First-principles data

1. CuScO2 (P4/mmm): DFT-LDA formation enthalpy -2.2 eV/atom